orthorhombic HfSi (hafnium monosilicide) (Pnma), in the IrSi lattice | DFT (PBE) | near-Fermi-level density of states (DOS, window half-width ≈ 0.4 eV): 0.765 states/eV per atom
tetragonal Ge2IrNiPd2 (P-4m2), +1.6% [001] uniaxial strain, lateral dimensions fixed | PET-MAD-S 1.6 (machine-learned potential) | total energy per atom referenced to zero strain: 3.715 meV/atom | σ (uniaxial, tension positive): 4.955 GPa
monoclinic Ge5Pb3 (Pm), in the Sn3Ge5 lattice | DFT (r2SCAN) | mean NN distance: 2.703 Å | average Pb-site bond length (4 nearest neighbors): 2.938 Å
orthorhombic In4Ni (Ccce), +2% (001) biaxial strain, out-of-plane dimension fixed | DFT (PBEsol) (remark: doubtful: the cell's symmetry or starting geometry may have kept it from a lower structure) | near-Fermi-level density of states (DOS, window half-width ≈ 0.4 eV): 0.460 states/eV per atom | total energy per atom referenced to zero strain: 8.756 meV/atom | half-trace of the in-plane stress tensor (compression negative): 2.040 GPa